Calculated properties

HfZrSe2Te2 (P2/m), S substituting for Te, 1 in 8
functional: r2SCAN+D3(BJ)
a-axis lattice constant: 6.553 Å
unit-cell edge length b: 3.855 Å
unit cell dimension c: 6.662 Å
average nearest-neighbor distance at the 3-coordinate dopant site: 2.541 Å
volume change per atom: -1.223 %

Sb2S3 (R-3m)
functional: PBE+D3(BJ)
a-axis lattice constant: 3.884 Å
unit cell dimension c: 27.15 Å
crystal density: 4.771 g/cm³
mean distance to the closest neighbouring atom: 2.708 Å
average layer spacing d_avg: 9.051 Å
experiment: Sb2S3 (orthorhombic, Pnma): density = 4.64 g/cm³